crystal & symmetry & case & method & density of states within about 0.4 eV of the Fermi energy [states/eV per atom] \\
\hline
CaLaZn & I4mm & neutral Ca vacancy, 27-atom cell & optB88-vdW & 1.079 \\